In experiments on MgAl2O4 (Fd-3m), the density is 3.6 g/cm³ (spinel, 298 K). HSE06 hybrid DFT predicts that MgAl2O4 spinel (space group Fd-3m) has a calculated direct gap Eg^dir of 7.22 eV, a crystal density of 3.59 g/cc and an E_hull (compound itself excluded from the hull) of -47 meV/atom. r2SCAN+rVV10 gives cubic indium monoarsenide (space group F-43m, cubic) a lattice contribution to the thermal conductivity at room temperature, maximized over direction (Boltzmann equation, r2SCAN functional) of 26.81 W/(m K). r2SCAN with the gap of HSE06, with independent particles gives Bi2HgO4 (space group C2/m, monoclinic) an imaginary part of the film's refractive index at 365 nm of 0.02 and a real part of the film's complex refractive index at 365 nm of 2.82. HSE06 hybrid DFT gives AgZn2GaSe4 (space group I-42m) a calculated direct gap Eg^dir of 1.77 eV, a crystal density of 5.37 g/cc and an E_hull (compound itself excluded from the hull) of 8 meV/atom.